Calculated properties

According to r²SCAN+U, rhombohedral FeLa₂O₆Sn (R-3) has a Sn-site V_zz of 2.03 ×10²¹ V/m², an asymmetry parameter of the electric field gradient at Sn of 0.03, an O-site V_zz of 4.99 ×10²¹ V/m², an asymmetry parameter of the electric field gradient at O of 0.32, a magnitude of e²qQ/h at the O site of 3.09 MHz and a position of the highest-frequency peak in the oxygen NQR spectrum of 0.908 MHz. At the r2SCAN level, orthorhombic Cu₂Zn₄Zr₃ (Cccm) shows a Cu-site V_zz of 5.00 ×10²¹ V/m², an asymmetry parameter of the electric field gradient at Cu of 0.26, a magnitude of e²qQ/h at the Cu site of 26.6 MHz and a position of the highest-frequency peak in the copper NQR spectrum of 13.5 MHz. According to r2SCAN, CaMg2Zn3 (P63/mmc) has a Ca-site V_zz of -0.90 ×10²¹ V/m², an asymmetry parameter of the electric field gradient at Ca of 0.00, a magnitude of e²qQ/h at the Ca site of 0.891 MHz, a position of the highest-frequency peak in the calcium NQR spectrum of 0.191 MHz, a Mg-site V_zz of 0.68 ×10²¹ V/m² and an asymmetry parameter of the electric field gradient at Mg of 0.00. At the r²SCAN+U level, Sr10Cu5WMo4O30 (C2/m) shows a W-site V_zz of -6.83 ×10²¹ V/m² and an asymmetry parameter of the electric field gradient at W of 0.19. According to r²SCAN+U, LaCuF5 (C2/c) has a La-site V_zz of -2.71 ×10²¹ V/m², an asymmetry parameter of the electric field gradient at La of 0.26, a magnitude of e²qQ/h at the La site of 13.5 MHz, a position of the highest-frequency peak in the lanthanum NQR spectrum of 2.87 MHz, a Cu-site V_zz of 24.7 ×10²¹ V/m² and an asymmetry parameter of the electric field gradient at Cu of 0.50. At the r2SCAN level, hexagonal FeGe₂Y₆ (P-62m) shows a Fe-site V_zz of -0.15 ×10²¹ V/m², an asymmetry parameter of the electric field gradient at Fe of 0.00, a Ge-site V_zz of 1.97 ×10²¹ V/m², an asymmetry parameter of the electric field gradient at Ge of 0.00, a magnitude of e²qQ/h at the Ge site of 9.34 MHz and a position of the highest-frequency peak in the germanium NQR spectrum of 1.56 MHz. At the r2SCAN level, trigonal F₂SSr₂ (P-3m1) shows a Sr-site V_zz of -1.57 ×10²¹ V/m², an asymmetry parameter of the electric field gradient at Sr of 0.00, a magnitude of e²qQ/h at the Sr site of 11.6 MHz, a position of the highest-frequency peak in the strontium NQR spectrum of 1.94 MHz, a S-site V_zz of 1.29 ×10²¹ V/m² and an asymmetry parameter of the electric field gradient at S of 0.00. According to r2SCAN, tetragonal Cu₂YZn₄ (I4/mmm) has an Y-site V_zz of 0.10 ×10²¹ V/m², an asymmetry parameter of the electric field gradient at Y of 0.00, a Cu-site V_zz of -2.65 ×10²¹ V/m², an asymmetry parameter of the electric field gradient at Cu of 0.00, a magnitude of e²qQ/h at the Cu site of 14.1 MHz and a position of the highest-frequency peak in the copper NQR spectrum of 7.05 MHz. At the r²SCAN+rVV10 level, monoclinic HfSe₄Ta (P2/m) shows a Hf-site V_zz of -10.8 ×10²¹ V/m², an asymmetry parameter of the electric field gradient at Hf of 0.30, a magnitude of e²qQ/h at the Hf site of 880 MHz, a position of the highest-frequency peak in the hafnium NQR spectrum of 187 MHz, a Ta-site V_zz of -13.9 ×10²¹ V/m² and an asymmetry parameter of the electric field gradient at Ta of 0.35. According to r2SCAN, monoclinic BiO₆Sr₂Y (C2/m) has a Bi-site V_zz of -2.84 ×10²¹ V/m², an asymmetry parameter of the electric field gradient at Bi of 0.48, a magnitude of e²qQ/h at the Bi site of 29.0 MHz and a position of the highest-frequency peak in the bismuth NQR spectrum of 4.73 MHz. At the r²SCAN+rVV10 level, monoclinic HoS₆Sb₂Tl₃ (C2/m) shows a Sb-site V_zz of -0.78 ×10²¹ V/m², an asymmetry parameter of the electric field gradient at Sb of 0.11, a magnitude of e²qQ/h at the Sb site of 10.2 MHz and a position of the highest-frequency peak in the antimony NQR spectrum of 3.07 MHz. At the r2SCAN level, rhombohedral Al₂CuZn (R-3m) shows a Cu-site V_zz of -1.27 ×10²¹ V/m², an asymmetry parameter of the electric field gradient at Cu of 0.00, a magnitude of e²qQ/h at the Cu site of 6.75 MHz, a position of the highest-frequency peak in the copper NQR spectrum of 3.37 MHz, a Zn-site V_zz of -4.29 ×10²¹ V/m² and an asymmetry parameter of the electric field gradient at Zn of 0.00. According to r2SCAN, TaRu5Ga4 (P4/mmm) has a Ta-site V_zz of 12.4 ×10²¹ V/m², an asymmetry parameter of the electric field gradient at Ta of 0.00, a magnitude of e²qQ/h at the Ta site of 950 MHz and a position of the highest-frequency peak in the tantalum NQR spectrum of 204 MHz. At the r2SCAN level, Na4Pa3NbN8 (R-3m) shows a Pa-site V_zz of 71.9 ×10²¹ V/m², an asymmetry parameter of the electric field gradient at Pa of 0.02, a Nb-site V_zz of 6.82 ×10²¹ V/m², an asymmetry parameter of the electric field gradient at Nb of 0.00, a magnitude of e²qQ/h at the Nb site of 52.8 MHz and a position of the highest-frequency peak in the niobium NQR spectrum of 8.80 MHz. According to r²SCAN+U, monoclinic Cl₆MgNaTi (C2/c) has a Na-site V_zz of -0.21 ×10²¹ V/m², an asymmetry parameter of the electric field gradient at Na of 0.56, a magnitude of e²qQ/h at the Na site of 0.517 MHz, a position of the highest-frequency peak in the sodium NQR spectrum of 0.272 MHz, a Mg-site V_zz of 0.24 ×10²¹ V/m² and an asymmetry parameter of the electric field gradient at Mg of 0.13. At the r2SCAN level, orthorhombic copper silver selenide (Pnma) shows a Se-site V_zz of 7.37 ×10²¹ V/m² and an asymmetry parameter of the electric field gradient at Se of 0.77. At the r2SCAN level, orthorhombic Br₃Cu₄S (Pmn2₁) shows a S-site V_zz of -0.73 ×10²¹ V/m², an asymmetry parameter of the electric field gradient at S of 0.01, a magnitude of e²qQ/h at the S site of 1.23 MHz and a position of the highest-frequency peak in the sulfur NQR spectrum of 0.615 MHz. According to r2SCAN, orthorhombic dicopper tin trisulfide (Imm2) has a Cu-site V_zz of 2.20 ×10²¹ V/m², an asymmetry parameter of the electric field gradient at Cu of 0.49, a magnitude of e²qQ/h at the Cu site of 11.7 MHz, a position of the highest-frequency peak in the copper NQR spectrum of 6.08 MHz, a Sn-site V_zz of -10.0 ×10²¹ V/m² and an asymmetry parameter of the electric field gradient at Sn of 0.55. At the r2SCAN level, tetragonal FeGa₅Ti (P4/mmm) shows a Ti-site V_zz of -1.63 ×10²¹ V/m², an asymmetry parameter of the electric field gradient at Ti of 0.00, a magnitude of e²qQ/h at the Ti site of 9.71 MHz, a position of the highest-frequency peak in the titanium NQR spectrum of 2.08 MHz, a Fe-site V_zz of 3.17 ×10²¹ V/m² and an asymmetry parameter of the electric field gradient at Fe of 0.00. According to r2SCAN, La2ZnTiO6 (R-3) has an O-site V_zz of -1.69 ×10²¹ V/m², an asymmetry parameter of the electric field gradient at O of 0.94, a magnitude of e²qQ/h at the O site of 1.05 MHz and a position of the highest-frequency peak in the oxygen NQR spectrum of 0.280 MHz. At the r2SCAN level, NbCuGa (I4/mmm) shows a Nb-site V_zz of -0.40 ×10²¹ V/m², an asymmetry parameter of the electric field gradient at Nb of 0.00, a magnitude of e²qQ/h at the Nb site of 3.13 MHz, a position of the highest-frequency peak in the niobium NQR spectrum of 0.521 MHz, a Cu-site V_zz of 2.00 ×10²¹ V/m² and an asymmetry parameter of the electric field gradient at Cu of 0.24. According to r2SCAN, BiRhTeO6 (P-31c) has a Bi-site V_zz of -14.1 ×10²¹ V/m², an asymmetry parameter of the electric field gradient at Bi of 0.00, a magnitude of e²qQ/h at the Bi site of 144 MHz, a position of the highest-frequency peak in the bismuth NQR spectrum of 24.0 MHz, a Rh-site V_zz of -1.59 ×10²¹ V/m² and an asymmetry parameter of the electric field gradient at Rh of 0.00. According to r2SCAN, trigonal As₂BaCaCu₂ (P-3m1) has an As-site V_zz of -5.18 ×10²¹ V/m², an asymmetry parameter of the electric field gradient at As of 0.00, a magnitude of e²qQ/h at the As site of 39.0 MHz and a position of the highest-frequency peak in the arsenic NQR spectrum of 19.5 MHz. At the r2SCAN level, orthorhombic Cu₅Ge (Cmmm) shows a Ge-site V_zz of -1.00 ×10²¹ V/m², an asymmetry parameter of the electric field gradient at Ge of 0.93, a magnitude of e²qQ/h at the Ge site of 4.75 MHz and a position of the highest-frequency peak in the germanium NQR spectrum of 0.734 MHz.